DFT results

1. monoclinic Ca3HfSi2O9 (space group P21/c, monoclinic): r²SCAN shifted to the HSE06 gap nb(589 nm) 1.74, n at 589 nm along the indicatrix axis 30° from the crystallographic c axis 1.75, refractive index at 589 nm for light polarized at 29° to a 1.76
2. monoclinic RaTi(AsO4)2 (space group C2/m, monoclinic): r²SCAN shifted to the HSE06 gap nb(589 nm) 1.84, n at 589 nm along the indicatrix axis 27° from the crystallographic c axis 1.86, refractive index at 589 nm for light polarized at 32° to a 1.89
3. rhombohedral CaNi(SeO4)2 (space group R-3, rhombohedral): r²SCAN+U shifted to the HSE06 gap ordinary refractive index at 589 nm 1.89, n (E ∥ c, λ = 589 nm) 1.83
4. tetragonal MgNiF4 (space group I41md, tetragonal): r²SCAN+U shifted to the HSE06 gap ordinary refractive index at 589 nm 1.47, n (E ∥ c, λ = 589 nm) 1.49
5. Sr2GdTaO6 (space group C2/m): r²SCAN shifted to the HSE06 gap nb(589 nm) 1.99, refractive index at 589 nm for light polarized at 10° to a 2.00, 589 nm index of refraction with vibration direction nearly normal to (001) 2.01
6. monoclinic Sb2Se3 (space group P21/m, monoclinic): r²SCAN+rVV10 shifted to the HSE06 gap nb(589 nm) 4.91, refractive index at 589 nm for light polarized at 5° to a 3.79, 589 nm index of refraction with vibration direction nearly normal to (001) 5.21 [observed: Sb2Se3 (amorphous): refractive index = 4.013 (at 633 nm, ellipsometry)]
7. trirutile-type NiTa2O6: r²SCAN+U shifted to the HSE06 gap ordinary refractive index at 589 nm 2.22, n (E ∥ c, λ = 589 nm) 2.31
8. tetragonal NaBiCd2O4 (space group I-4m2, tetragonal): r²SCAN shifted to the HSE06 gap ordinary refractive index at 589 nm 2.90, n (E ∥ c, λ = 589 nm) 2.68
9. monoclinic NaMn(SO4)2 (space group C2/m, monoclinic): r²SCAN+U shifted to the HSE06 gap refractive index at 589 nm for light polarized at 23° to b 1.72, n at 589 nm along the indicatrix axis 27° from the crystallographic c axis 1.73, refractive index at 589 nm for light polarized at 21° to a 1.89
10. trigonal RbNp(PO4)2 (space group P-3, trigonal): r²SCAN shifted to the HSE06 gap ordinary refractive index at 589 nm 1.78, n (E ∥ c, λ = 589 nm) 1.81
11. CaMg2BiAs (space group P3m1): r²SCAN shifted to the HSE06 gap + spin-orbit coupling ordinary refractive index at 589 nm 3.97, n (E ∥ c, λ = 589 nm) 4.01
12. Mg9Si5 (space group R-3): r²SCAN shifted to the HSE06 gap ordinary refractive index at 589 nm 5.29, n (E ∥ c, λ = 589 nm) 6.45